We ran PBEsol+DMFT on the (100) facet of monoclinic Ir₈Rh₂Co in C2/m (13.2 Å thin film) and found that its largest persistent d-electron local moment in the paramagnet is 0.559 μB, its maximum short-time (τ = 0) d-shell moment is 1.590 μB and its mass enhancement factor is 1.198.
When the (100) facet of tetragonal PuOs₂Si₂ in I4/mmm (4.1 Å thin film) is calculated with PBEsol+SOC, the surface energy γ is 2.4 J m-2.
We ran hybrid DFT (HSE06) on monoclinic Ag₂InSe₂S in Cc and found that its DOS within ~0.4 eV of E_F is 0.453 states/eV per atom.
We ran DFT (PBEsol) on orthorhombic La₂Rh₄AgSn₃ in C222 and found that its DOS within ~0.4 eV of E_F is 0.579 states/eV per atom.